Computed values

Compound & Case & Method & Remark & ⁶⁷Zn quadrupole coupling constant (C_Q) [MHz] \\
\hline
amorphous InGaZnO4 cooled from the melt at 3 K/ps & Zn atom (bonded to 5 O at 1.99 to 2.19 Å), defect-free, melt-quenched sample 8 & HSE06 on r2SCAN geometries & such values missed their lab check; a learned potential made the glass & -16.8 \\